Relaxed structures from a DFT study of Zn2SnO4 (P4122) with Ti on 25% of the Sn sites (3.1×10²¹ cm⁻³); periodic array of neutral dopants, at the undoped r2SCAN lattice

They can include metastable forms, forms that only their symmetry keeps from distorting, and reference structures, such as a clean host or a free molecule. Many lattices were held, and may come from another functional.

A doped cell (16 O, 3 Sn, 1 Ti and 8 Zn atoms), relaxed in r2SCAN on the undoped crystal's lattice:
28
Lattice="6.133 0 0 0 6.133 0 0 0 8.6148" pbc="T T T"
O 1.641 0.107 0.003
Ti 3.066 1.324 0
Zn 0 1.45 0
O 4.517 2.907 0.068
Zn 1.547 4.536 1.065
O 3.161 1.581 1.981
O 6.041 1.555 2.082
Sn 4.658 3.064 2.114
Zn 4.727 0.008 2.153
O 3.197 4.577 2.233
O 6.048 4.568 2.184
Zn 1.55 1.551 3.2
O 4.547 3.19 4.207
Zn 0 4.728 4.307
Sn 3.066 4.696 4.307
O 4.569 6.073 4.261
O 1.586 3.19 4.408
O 1.564 6.073 4.353
Zn 4.583 1.551 5.415
O 0.085 4.568 6.431
O 2.936 4.577 6.382
Zn 1.406 0.008 6.462
O 0.092 1.555 6.533
Sn 1.475 3.064 6.5
O 2.972 1.581 6.633
Zn 4.586 4.536 7.55
O 1.616 2.907 8.547
O 4.492 0.107 8.612
